Simulation summary

Task: estimate the PBEsol result for a La substitutional on Ba in orthorhombic BaCd2 (Imma) (1/8 substitution).
Answer: DOS within ~0.4 eV of EF 0.784 states/eV per atom

Q: What does LDA give for a monoclinic YNiAu(001) slab (P2_1/c) (film thickness 6.8 Å)?
A: The DOS within ~0.2 eV of EF is 0.665 states/eV per atom.

Q: What does r2SCAN give for HfRh2Al5 (I4/mmm)?
A: The DOS within ~0.2 eV of EF is 0.428 states/eV per atom.

Q: What does PET-OMat-S (machine-learned potential) give for monoclinic ZrTaTiWC4 (Cm)?
A: The polycrystalline transverse sound velocity is 4.170 km s⁻¹ and the θD from elastic constants is 615.7 K.

Task: estimate the PBEsol result for a rhombohedral MgSnO3(11-20) slab (R3c) (film thickness 10.5 Å).
Answer: E_surf 1.6 J/m2

Q: What does r²SCAN+SOC give for a tetragonal Nb2Sn(001) slab (I4/mmm) (film thickness 9.1 Å)?
A: The DOS within ~0.2 eV of EF is 0.881 states/eV per atom.

Q: What does r2SCAN give for an orthorhombic ZrCoSi(100) slab (Pnma) (film thickness 16.0 Å)?
A: The DOS within ~0.2 eV of EF is 0.687 states/eV per atom.

Task: estimate the HSEsol result for a cubic BaSrAgBi(110) slab (F-43m) (film thickness 11.5 Å).
Answer: calculated lowest direct bandgap 0.551 eV

Q: What does r²SCAN+SOC give for the (11-20) surface of Mg2Pd4AuBi (R-3m) (4.5 Å film)?
A: The E_vac − EF is 4.1 eV.

Q: What does HSE06 give for a Re substitutional on Mo in orthorhombic TiMoSi (Pnma) (1/8 substitution)?
A: The substitutional energy is 0.0 eV.

Q: What does HSE06 give for monoclinic FeBi2SnO6 (P2_1/c)?
A: The smallest interatomic separation is 2.065 Å.

Task: estimate the rev-vdW-DF2 result for MoWTe4 (Pmn21) (remark: doubtful: it includes the strain energy of another functional's geometry).
Answer: alloy formation enthalpy from the P21/m parent compounds MoTe2 and WTe2 0.308 meV/atom

Q: What does r2SCAN give for a neutral Hf-on-Fe antisite in Hf2FeCu (Fm-3m) (32-atom cell)?
A: The DOS within ~0.4 eV of EF is 0.711 states/eV per atom, the total spin moment per cell is 0.058 Bohr magnetons and the highest spin moment of any atom is 1.503 Bohr magnetons.

Q: What does MACE-MPA-0 (machine-learned potential) give for Sc3Ir2Zn (P4/mmm)?
A: The cell volume per atom is 17 Å3/atom.

Task: estimate the r²SCAN+rVV10 result for a neutral Co vacancy defect (next to 12 Co) in cubic TaCo7 (Fm-3m) (supercell of 32 atoms, under tantalum-rich conditions).
Answer: defect formation energy 2.0 eV

Task: estimate the vdW-DF2 result for orthorhombic ordered In0.75Al0.25As0.75Sb0.25 (Pmm2).
Answer: calculated gap between the highest occupied and lowest unoccupied levels 0.000 eV

Q: What does r²SCAN+SOC give for a Se substitutional on Te (site 1 of 2) in monoclinic Sc5BiTe4 (C2/m) (1/12 substitution)?
A: The DOS within ~0.4 eV of EF is 0.646 states/eV per atom.

Task: estimate the PBEsol result for a neutral P vacancy defect (site 1 of 2) in tetragonal Y4P3Se (I4/mmm) (supercell of 32 atoms).
Answer: DOS within ~0.4 eV of EF 0.263 states/eV per atom

Task: estimate the HSE06 result for the neutral Li self-interstitial in elpasolite-type K2LiFeF6 (30-atom simulation cell, with respect to the elemental phases) (remark: doubtful: it includes the strain energy of another functional's geometry).
Answer: defect formation energy -0.5 eV

Task: estimate the PBEsol result for an Al substitutional on Au in monoclinic NiAuTe4 (P2/m) (1/4 substitution).
Answer: substitutional energy -0.6 eV

Q: What does MACE-MPA-0 (machine-learned potential) give for an orthorhombic Pb2CdSe2Te(010) slab (Immm) (film thickness 12.1 Å)?
A: The E_surf is 0.1 J/m2.

Q: What does PET-OMAD-S (machine-learned potential) give for Mg2Al3GaGe2N8 (Cm)?
A: The cell volume per atom is 11 Å3/atom.

Task: estimate the r²SCAN+rVV10 result for Br substituting for Te (site 2 of 5) in WMo3Se3Te5 (P1) (1 in 10).
Answer: unit-cell edge length a 3.441 Å, lattice constant b 5.959 Å, cell parameter along the c axis 14.22 Å, average bond length at the dopant site (3 nearest neighbors) 2.651 Å and lattice volume change on a per-atom basis -0.768 %

Q: What does r2SCAN give for the (100) surface of Gd2BiO2 (I4/mmm) (7.7 Å film)?
A: The E_surf is 1.0 J/m2.